Simulation summary

Formula; Case; Method; Remark; Result
Si(100)-(2×1), with one F on each dimer atom; one impact of a neutral 5 eV Cl atom, incident along the normal, on a line that passes 1.31 Å from Si 2.5 Å below the top and 0.63 Å from Si 3.9 Å below the top, slab at 0 K, depths below the host's highest atom, negative above it; r²SCAN molecular dynamics; one trajectory, not a mean; "nearest-neighbor distance of the projectile at t = 73.8 fs 2.68 Å; nearest-neighbor distance of the projectile at t = 86.4 fs 2.36 Å; nearest-neighbor distance of the projectile at t = 97.7 fs 2.11 Å; nearest-neighbor distance of the projectile at t = 106.5 fs 2.12 Å; nearest-neighbor distance of the projectile at t = 175.5 fs 2.47 Å; nearest-neighbor distance of the projectile at t = 229.5 fs 2.43 Å"
clean W(100); one impact of a neutral 25 eV He atom, θ = 0° from the surface normal, impact parameters b_1 = 1.87 Å and b_2 = 1.94 Å (both top-layer W), T_slab = 0 K, depth = 0 at the topmost host atom, negative above; r²SCAN molecular dynamics; one trajectory, not a mean; "nearest-neighbor distance of the projectile at t = 0.4 fs 3.51 Å; nearest-neighbor distance of the projectile at t = 2.3 fs 2.98 Å; nearest-neighbor distance of the projectile at t = 4.1 fs 2.51 Å; nearest-neighbor distance of the projectile at t = 6.1 fs 2.13 Å; nearest-neighbor distance of the projectile at t = 8 fs 1.90 Å; nearest-neighbor distance of the projectile at t = 10.2 fs 1.27 Å"
rearranged form of amorphous SiO2 with F; one impact of a neutral 25 eV Ar atom, incident along the normal, on a line that passes 0.56 Å from F 1.4 Å below the top and 0.92 Å from Si 2.3 Å below the top, slab at 0 K, depths below the host's highest atom, negative above it; r²SCAN molecular dynamics; "one trajectory, not a mean; a learned potential made the glass"; "nearest-neighbor distance of the projectile at t = 1.2 fs 3.25 Å; nearest-neighbor distance of the projectile at t = 7.1 fs 2.61 Å; nearest-neighbor distance of the projectile at t = 13.1 fs 2.00 Å; nearest-neighbor distance of the projectile at t = 19.8 fs 1.61 Å; nearest-neighbor distance of the projectile at t = 30.8 fs 1.93 Å; nearest-neighbor distance of the projectile at t = 48 fs 2.14 Å"
uncovered (-111) face of HfO2 in the monoclinic phase; one impact of a neutral 5 eV O atom, incident along the normal, aimed at a point 0.1 Å from the highest Hf atom, on a line that passes 1.69 Å from O at the top and 0.10 Å from Hf 0.9 Å below the top, slab at 0 K, depths below the host's highest atom, negative above it; r²SCAN molecular dynamics; one trajectory, not a mean; "nearest-neighbor distance of the projectile at t = 1.2 fs 3.58 Å; nearest-neighbor distance of the projectile at t = 9.2 fs 3.04 Å; nearest-neighbor distance of the projectile at t = 17.1 fs 2.54 Å; nearest-neighbor distance of the projectile at t = 24.7 fs 2.10 Å; nearest-neighbor distance of the projectile at t = 34.5 fs 1.53 Å; nearest-neighbor distance of the projectile at t = 45.4 fs 1.51 Å"
(0001) facet of a graphite crystal; one impact of a neutral 56 eV Ar atom, incident along the normal, aimed at a point 0.1 Å from the highest C atom, on a line that passes 0.10 Å from C at the top and 1.36 Å from C at the top, slab at 0 K, depths below the host's highest atom, negative above it; r²SCAN molecular dynamics; one trajectory, not a mean; "nearest-neighbor distance of the projectile at t = 31.7 fs 2.16 Å; nearest-neighbor distance of the projectile at t = 70 fs 2.04 Å; nearest-neighbor distance of the projectile at t = 90.1 fs 2.40 Å; nearest-neighbor distance of the projectile at t = 104.1 fs 2.96 Å; nearest-neighbor distance of the projectile at t = 117.2 fs 3.41 Å; nearest-neighbor distance of the projectile at t = 130.4 fs 3.76 Å"
NH2- and NH-terminated a-Si3N4 (rearranged structure); one impact of a neutral 50 eV Ar atom, perpendicular impact on a slab at 0 K, lateral offsets of 1.12 Å from N lying 4.2 Å below the uppermost host atom and 0.41 Å from Si lying 5.2 Å below it, depth negative above that atom; r²SCAN molecular dynamics; "one trajectory, not a mean; a learned potential made the glass"; nearest-neighbor distance of the projectile at t = 380.1 fs 3.10 Å
clean Pt(111); one impact of a neutral 6.8 eV Xe atom, projectile launched 30° from the normal, aimed to miss one top-layer platinum atom by 1.24 Å and another by 1.32 Å, 0 K substrate, depths taken from the highest host atom, negative above it; r²SCAN molecular dynamics; one trajectory, not a mean; "nearest-neighbor distance of the projectile at t = 1.3 fs 4.45 Å; nearest-neighbor distance of the projectile at t = 24 fs 3.76 Å; nearest-neighbor distance of the projectile at t = 44.4 fs 3.15 Å; nearest-neighbor distance of the projectile at t = 64.9 fs 2.56 Å; nearest-neighbor distance of the projectile at t = 87.6 fs 2.12 Å; nearest-neighbor distance of the projectile at t = 93 fs 2.11 Å"
clean Cu(111); one impact of a neutral 25 eV H atom, perpendicular incidence, nominal impact point 0.1 Å from the topmost Cu, incidence axis 0.10 Å from Cu in the top layer and 1.36 Å from Cu 2.1 Å below that layer, T_s = 0 K, depth zero at the host's topmost atom and increasing into the bulk; r²SCAN molecular dynamics; "the pseudopotentials make the closest collision's repulsion too high; one trajectory, not a mean; leaves out the loss to the electrons, which may be larger"; "nearest-neighbor distance of the projectile at t = 5.3 fs 1.75 Å; nearest-neighbor distance of the projectile at t = 6.2 fs 2.40 Å"
MoS2 monolayer; one impact of a neutral 25 eV Ar atom, incident along the normal, on a line that passes 0.98 Å from S at the top and 1.12 Å from Mo 1.6 Å below the top, slab at 0 K, depths below the host's highest atom, negative above it; r²SCAN molecular dynamics; one trajectory, not a mean; "nearest-neighbor distance of the projectile at t = 1.2 fs 3.70 Å; nearest-neighbor distance of the projectile at t = 7.1 fs 3.08 Å; nearest-neighbor distance of the projectile at t = 13.1 fs 2.48 Å; nearest-neighbor distance of the projectile at t = 19.3 fs 1.96 Å; nearest-neighbor distance of the projectile at t = 26.6 fs 1.73 Å; nearest-neighbor distance of the projectile at t = 39.6 fs 2.01 Å"
clean Mo(110); one impact of a neutral 15 eV Ar atom, incidence: normal, impact parameters: 0.87 Å (first-layer Mo) and 0.84 Å (Mo, 2.1 Å deep), slab temperature: 0 K, depth origin: topmost host atom, positive downward; r²SCAN molecular dynamics; one trajectory, not a mean; "nearest-neighbor distance of the projectile at t = 49.4 fs 2.16 Å; nearest-neighbor distance of the projectile at t = 63.6 fs 2.31 Å; nearest-neighbor distance of the projectile at t = 76.3 fs 2.60 Å; nearest-neighbor distance of the projectile at t = 88.3 fs 3.05 Å; nearest-neighbor distance of the projectile at t = 111.8 fs 4.00 Å; nearest-neighbor distance of the projectile at t = 123.4 fs 4.37 Å"